First-principles data

## amorphous InGaZnO_x (In/Ga/Zn molar ratio 5/1/6), O atom (neighbours Zn at 2.00 Å (which has 3 O), In at 2.09 Å (5 O), Zn at 2.17 Å (5 O), Zn at 2.19 Å (4 O); 2.9 Å from the defect) at an O vacancy (charge 0; the missing O was bonded to 2 In and 2 Zn; nearest metals In at 1.6 Å, Zn at 1.8 Å, Zn at 2.1 Å, In at 2.3 Å and Ga at 3.7 Å)
LAK with a full core hole on r2SCAN geometries results
remark: such values missed their lab check; a learned potential made the glass
chemical shift of the O K absorption edge onset vs. the same atom with the defect absent: -0.46 eV
shift in the center of gravity of the O K-edge absorption relative to the same atom without the defect: 0.11 eV

## amorphous In-Ga-Zn oxide (In:Ga:Zn = 3:1:2), In atom (bonded to 6 O; 3.86 Å from the defect) at interstitial H (charge +1; as a hydroxyl; nearest metals Zn at 2.2 Å, Ga at 2.5 Å, In at 2.6 Å, In at 2.9 Å and In at 2.9 Å)
LAK on r2SCAN geometries results
remark: such values missed their lab check, which had only other elements; a learned potential made the glass
C_Q(¹¹⁵In): -181 MHz

## Ti in P63/mmc, (01-14) surface, unreconstructed, vicinal to (0001)
LDA on rescaled PBEsol geometries results
remark: not checked against measurements
specific surface energy: 2.3 J m⁻²
measured: Ti (Im-3m): mean surface energy 1.7 J/m² (high temperature, near melting point)

## gas-phase protolysis MoCp(CO)2(NO) + HCl → MoCl(CO)2(NO) + CpH
ωB97M-V//ωB97X-D3(BJ) results
remark: this method missed its lab check on activation energies
enthalpy barrier at 298 K with respect to the free reactants on the singlet potential energy surface: 112.4 kJ/mol